DFT results

crystal	space group	functional	result
NbB3	C2/c, #15	r²SCAN	resistivity times mean free path along worst axis 18.8 ×10⁻¹⁶ Ω m²
Ga4CuRhY2	Amm2, #38	r²SCAN	resistivity times mean free path along worst axis 27.8 ×10⁻¹⁶ Ω m²
Ba6PS2At3	C2/m, #12	r²SCAN+rVV10	resistivity times mean free path along worst axis 58.5 ×10⁻¹⁶ Ω m²
SnYSe	I4/mmm, #139	r²SCAN+rVV10	resistivity times mean free path along worst axis 105 ×10⁻¹⁶ Ω m²
AuCu3Pd2	Cmmm, #65	r²SCAN	resistivity times mean free path along worst axis 13.2 ×10⁻¹⁶ Ω m²
In3SbTe2	Immm, #71	r²SCAN+rVV10	resistivity times mean free path along worst axis 19.7 ×10⁻¹⁶ Ω m²
NiCo2ScC	P4/mmm, #123	r²SCAN	resistivity times mean free path along worst axis 25.8 ×10⁻¹⁶ Ω m²; spin polarisation of current 36 %
Ni2LaCa	Amm2, #38	r²SCAN	resistivity times mean free path along worst axis 21.8 ×10⁻¹⁶ Ω m²
Y6InGa2	Immm	r²SCAN	resistivity times mean free path along worst axis 90.6 ×10⁻¹⁶ Ω m²
GaPd2Sb	P21/c, #14	r²SCAN	resistivity times mean free path along worst axis 30.6 ×10⁻¹⁶ Ω m²
Mg3Rh2Ga3	Cmcm	r²SCAN	resistivity times mean free path along worst axis 17.4 ×10⁻¹⁶ Ω m²
YMg2Pd	Cmcm	r²SCAN	resistivity times mean free path along worst axis 26.6 ×10⁻¹⁶ Ω m²
Ca2AuSn2	C2/m	r²SCAN	resistivity times mean free path along worst axis 46.8 ×10⁻¹⁶ Ω m²
Pt2Rh5Co2	C2/m, #12	r²SCAN	resistivity times mean free path along worst axis 10.6 ×10⁻¹⁶ Ω m²; spin polarisation of current -22 %
PtPdNi	Cmcm, #63	r²SCAN	resistivity times mean free path along worst axis 14.7 ×10⁻¹⁶ Ω m²; spin polarisation of current 30 %
AuPdBaSb2	P21/m, #11	r²SCAN+rVV10	resistivity times mean free path along worst axis 39.6 ×10⁻¹⁶ Ω m²